{"compound": "GaAl2P3 (gallium aluminum phosphide)", "space_group": "Imm2", "system": "(010) face, 5.8 Å film", "method": "DFT-LDA", "remark": "doubtful: it includes the strain energy of another functional's geometry", "γ_surf [J/m²]": 1.20}
{"compound": "intermetallic Mn3Ir", "space_group": "P6_3/mmc", "system": "(10-10) face, 13.3 Å film", "method": "DFT (PBEsol)", "remark": "doubtful", "γ_surf [J/m²]": 3.13}
{"compound": "rock-salt SrO", "system": "(001) face, 15.6 Å film", "method": "DFT (PBEsol)", "remark": "doubtful: it includes the strain energy of another functional's geometry", "γ_surf [J/m²]": 0.60}
{"compound": "ordered Cd0.5Zn0.5O", "space_group": "P3m1", "system": "(11-20) face, 5.1 Å film", "method": "SevenNet-0 (machine-learned potential)", "γ_surf [J/m²]": 0.64}
{"compound": "K2NaAlF6", "space_group": "Fm-3m", "system": "(110) surface, 11.5 Å film", "method": "r2SCAN meta-GGA", "γ_surf [J/m²]": 0.59}
{"compound": "SrAgSeF", "space_group": "P4/nmm", "system": "(100) face, 4.2 Å film", "method": "DFT (PBEsol)", "remark": "doubtful: it includes the strain energy of another functional's geometry", "γ_surf [J/m²]": 0.55}
{"compound": "intermetallic HfNb2", "space_group": "P-3m1", "system": "(11-20) face, 4.7 Å film", "method": "r2SCAN+rVV10", "remark": "doubtful: it includes the strain energy of another functional's geometry", "γ_surf [J/m²]": 2.21}
{"compound": "LiAg2", "space_group": "P-3m1", "system": "(0001) surface, 20.6 Å film", "method": "DFT (PBEsol)", "γ_surf [J/m²]": 0.94}
{"compound": "CuInSSe", "space_group": "R3m", "system": "(11-20) surface, 4.0 Å film", "method": "PET-MAD-S 1.6 (machine-learned potential)", "γ_surf [J/m²]": 0.32}
{"compound": "Heusler Ni2MgSn", "system": "(110) face, 12.9 Å film", "method": "SevenNet-0 (machine-learned potential)", "γ_surf [J/m²]": 0.82}
{"compound": "TiIrSi2 (titanium iridium silicide)", "space_group": "P2_1/m", "system": "(010) face, 8.0 Å film", "method": "PET-MAD-S 1.6 (machine-learned potential)", "γ_surf [J/m²]": 1.45}
{"compound": "intermetallic Mn2CoNi", "space_group": "P4/mmm", "system": "(110) face, 6.1 Å film", "method": "DFT (PBEsol)", "γ_surf [J/m²]": 2.45}
{"compound": "Ga2AlP2As", "space_group": "P3m1", "system": "(11-20) surface, 5.9 Å film", "method": "MACE-MPA-0 (machine-learned potential)", "γ_surf [J/m²]": 0.71}
{"compound": "beta-Mg2P2O7", "space_group": "C2/m", "system": "(110) face, 15.0 Å film", "method": "MACE-MPA-0 (machine-learned potential)", "γ_surf [J/m²]": 0.47}
{"compound": "GaAlAs2", "space_group": "Pmc21", "system": "(010) surface, 20.8 Å film", "method": "DFT (PBE)", "remark": "doubtful: it includes the strain energy of another functional's geometry", "γ_surf [J/m²]": 0.65}
{"compound": "ordered Ga0.6Al0.4Sb", "space_group": "R3m", "system": "(11-20) face, 4.3 Å film", "method": "PET-OMat-S+D3(BJ) (machine-learned potential)", "γ_surf [J/m²]": 0.61}